Simulation summary

DFT-r2SCAN run on zinc-blende InP, Be_In–O_P pair, charge +2, Cs symmetry, local vibrational mode: the highest of 8 found about its light atoms, shared by the defect's Be and O finished: mode kinetic energy fraction on the defect O = 0.56, mode kinetic energy fraction on the defect Be = 0.38, fractional contribution to the mode kinetic energy from a P neighbour 1.60 Å away from the O of the defect = 0.06, vibration angle of the defect's O atom from a ⟨111⟩ direction = 16 deg
DFT-r2SCAN run on cubic In2O3, Al_In–Si_In pair, charge +1, C1 symmetry, local vibrational mode: the 6th highest of 8 found about its light atoms, mainly a stretch of O-Al (remark: the structure may be metastable in r2SCAN; the defect has a further local mode, which wasn't calculated; may lie within the host's longitudinal optical band) finished: normalized kinetic energy distribution (KED) weight in the mode for a neighboring O atom 1.85 Å away from the defect's Al = 0.58, mode kinetic energy fraction on the defect Al = 0.10, normalized kinetic energy distribution (KED) weight in the mode for a neighboring O atom 1.84 Å away from the defect's Al = 0.08, normalized kinetic energy distribution (KED) weight in the mode for a neighboring O atom 1.96 Å away from the defect's Al = 0.07
DFT-r2SCAN run on hexagonal GaN, Li_Ga–Mn_Ga pair, charge -2, Cs symmetry, local vibrational mode: the highest of 8, mostly of atoms other than the defect's Li (remark: may lie within the host's longitudinal optical band) finished: KE(N)/KE(mode) for N at 2.01 Å from defect Li (higher ratio of 2 such atoms) = 0.24, fractional contribution to the mode's kinetic energy from the smaller contributor of 2 nitrogen atoms 2.01 Å from the defect's lithium = 0.22, normalized kinetic energy distribution (KED) weight in the mode for a neighboring N atom 2.03 Å away from the defect's Li = 0.15, normalized kinetic energy distribution (KED) weight in the mode for a neighboring N atom 2.13 Å away from the defect's Li = 0.06
DFT-r2SCAN run on 2H-WS2 (P63/mmc), N on S's site next to N on S's site, 2H polytype, at the measured lattice, charge 0, Cs symmetry, local vibrational mode: the 7th highest of 8, mostly of atoms other than the defect's N and N, in a phonon gap finished: fractional contribution to the mode kinetic energy from a W neighbour 2.00 Å away from the N of the defect = 0.32, fraction of the mode's kinetic energy on a W atom 2.01 Å from the defect's N atom (larger fraction of 2 such atoms) = 0.16, lower of the kinetic energy distribution (KED) fractions for the 2 tungsten atoms 2.01 Å from the defect's nitrogen = 0.15, fraction of the mode's kinetic energy on a W atom 2.02 Å from the defect's N atom (larger fraction of 2 such atoms) = 0.10, lower of the kinetic energy distribution (KED) fractions for the 2 tungsten atoms 2.02 Å from the defect's nitrogen = 0.10